tetragonal HfTi4O10(1 1 0) slab in P-421m by r2SCAN → adsorption energy of whole CH4 in r2SCAN -0.37 eV
tetragonal ScTaIr2SnTe(1 1 2) slab in P-4m2 by r2SCAN → adsorption energy of whole CH4 in r2SCAN -0.29 eV
monoclinic ScMgHf14C8N8(0 1 0) slab in Pm by r2SCAN → adsorption energy of whole CH4 in r2SCAN -0.15 eV
Ta4FeSi in P4/mcc, (211) surface by r2SCAN → adsorption energy of whole CH4 in r2SCAN -0.37 eV
orthorhombic Pd2Th5O12(0 0 1) slab in Cmmm by r2SCAN → adsorption energy of whole CH4 in r2SCAN -0.09 eV
HfNiSi in Pnma, (101) surface by r2SCAN → adsorption energy of whole CH4 in r2SCAN -0.30 eV
tetragonal CrTaO4(1 1 0) slab in P-421m by r2SCAN → adsorption energy of whole CH4 in r2SCAN -0.33 eV
orthorhombic Ba3ZrTi2N6(0 0 1) slab in Pmmn by r2SCAN → adsorption energy of whole CH4 in r2SCAN -0.12 eV
orthorhombic Sr2Ge(1 1 1) slab in Pnma by r2SCAN → adsorption energy of whole CH4 in r2SCAN -0.17 eV
HfW2O6 in P21/c, (11-1) surface by r2SCAN → adsorption energy of whole CH4 in r2SCAN -0.58 eV
orthorhombic MgSiN2 in Pna21, (010) surface by r2SCAN → adsorption energy of whole CH4 in r2SCAN -0.20 eV
tetragonal ScCo2B2(0 0 1) slab in I4/mmm by r2SCAN → adsorption energy of whole CH4 in r2SCAN -0.25 eV
monoclinic Mg2Ti7O15(0 0 1) slab in P21/m by r2SCAN → adsorption energy of whole CH4 in r2SCAN -0.14 eV
cubic Zn2Ti3O8(1 0 0) slab in P4332 by r2SCAN → adsorption energy of whole CH4 in r2SCAN -0.17 eV
orthorhombic Y3Zr2InSn2(1 0 0) slab in Cmcm by r2SCAN → adsorption energy of whole CH4 in r2SCAN -0.24 eV
orthorhombic CdSc2O4(1 3 0) slab in Cmcm by r2SCAN → adsorption energy of whole CH4 in r2SCAN -0.16 eV